Calculated properties

fluorinated (-111) face of monoclinic-phase HfO2 carrying 18.3 fluorine atoms per square nanometer, surface Hf atom (bonded to 3 O and 4 F, and to N of the adsorbate; 2.2 Å below the adsorbate-free surface's top heavy atom) beside intact adsorbed benzotriazole, coverage = 0.76/nm2 / PBEsol ΔSCF on r²SCAN+rVV10 geometries (remark: its lab check passed, but had no case like this; the surface is metastable, as it has a lower form; a bond of the surface opens; less sure for a transition metal in a compound) / core-level Hf 4f7/2 binding-energy shift (relative to the substrate's own line): 0.69 eV